DFT results

| Crystal | Space group | Case | Method | Remark | E_form [eV/atom] |
|---|---|---|---|---|---|
| As1 Ca1 Hg1 | P-62m, No. 189 | - | DFT (PBE) | - | -0.62 |
| YbMg2SbBi | P3m1 | - | r2SCAN+rVV10 | doubtful: it includes the strain energy of another functional's geometry | -0.81 |
| HfMoN2 | P-6m2 | - | DFT (PBE) | - | -0.86 |
| Hf1 Se6 Ta1 Zr1 | Cm, No. 8 | sheet, 1 layer | DFT (LDA) | doubtful: it includes the strain energy of another functional's geometry | -1.09 |
| FeOCl-type hafnium chloronitride | - | sheet, 1 layer | DFT (PBE) | doubtful: it includes the strain energy of another functional's geometry | -1.88 |
| caesium silver indium chloride double perovskite | - | - | PET-MAD-S 1.6 (machine-learned potential) | - | -1.69 |
| S1 Sb2 Sc2 Se2 Te3 | - | sheet | DFT (PBE) | doubtful: it includes the strain energy of another functional's geometry | -0.79 |
| GeBiSbTe4 | R3m | - | DFT (LDA) | - | -0.14 |
| ordered Co2As0.25P0.75 | Pm, No. 6 | - | PET-OMat-S (machine-learned potential) | - | -0.43 |
| Li2 O6 Sb1 Ta1 | R-3, No. 148 | - | MACE-MPA-0 (machine-learned potential) | - | -2.33 |
| β-AlGaO3 | - | - | DFT (r2SCAN) | doubtful: it includes the strain energy of another functional's geometry | -2.63 |
| Ge1 Si3 Sn2 | Imm2, No. 44 | - | PET-OMat-S (machine-learned potential) | - | 0.14 |
| WMoTe4 | P-6m2 | - | r2SCAN+rVV10 | doubtful: it includes the strain energy of another functional's geometry | -0.19 |
| In2 P2 Sr1 | P6_3/mmc, No. 194 | - | DFT (PBEsol) | - | -0.61 |
| La2Pd2Cd | P4/mbm | - | MACE-MPA-0 (machine-learned potential) | - | -0.78 |
| CsRbPbSnCl6 | P2/m | - | DFT (PBEsol) | - | -1.50 |
| C2 Sb1 V1 | R3m, No. 160 | sheet, 1 layer | SevenNet-0+D3(BJ) (machine-learned potential) | - | 0.85 |
| LuTlAsCl | R3m | - | SevenNet-0+D3(BJ) (machine-learned potential) | - | -1.25 |
| Al2 N5 Sc2 Y1 | C2/m, No. 12 | - | PET-OMat-S (machine-learned potential) | - | -1.50 |
| Mg1 O6 Zn5 | P31m, No. 157 | - | PBE+D3 | doubtful: it includes the strain energy of another functional's geometry | -1.63 |
| Zn3STe2 | P3m1 | - | DFT (PBE) | doubtful: it includes the strain energy of another functional's geometry | -0.42 |
| C1 N2 Sc1 Zr2 | P3m1, No. 156 | - | PET-MAD-S 1.6 (machine-learned potential) | - | -1.71 |
| Nb2 Pd1 S6 | C2/m, No. 12 | - | r2SCAN+D3(BJ) | - | -1.03 |
| Al2 La1 Lu1 O6 | Imm2, No. 44 | - | MACE-MPA-0 (machine-learned potential) | - | -3.45 |